bare Mo(110) versus amorphous Si3N4 with 4.3 NH2 and 4.3 NH per nm², initial uptake of MoOF4 after the inhibitor acetylacetone (enol) (100 Pa; a full layer wherever it stays), precursor at 10 Pa
functional: transition-state theory on optB88-vdW//r²SCAN+rVV10 (no better than guessing on published processes)
remark: r2SCAN+rVV10 missed its lab check on sticking probabilities; first steps on ideal surfaces, not a film's selectivity; one patch of a glass that a learned potential made; the limits are for a further step that takes 1 s or no time; the slab has a lower form; this approach missed its lab check on selectivity; uptake on Mo(110) is rough
lower limit of log10 of the uptake rate on Mo(110) over that on Si3N4 (250 °C): -1.0
lower limit of log10 of the uptake rate on Mo(110) over that on Si3N4 (400 °C): -4.0
lower limit of log10 of the uptake rate on Mo(110) over that on Si3N4 (550 °C): -5.9
upper limit of log10 of the uptake rate on Mo(110) over that on Si3N4 (250 °C): 4.6
upper limit of log10 of the uptake rate on Mo(110) over that on Si3N4 (400 °C): 3.3
upper limit of log10 of the uptake rate on Mo(110) over that on Si3N4 (550 °C): 2.5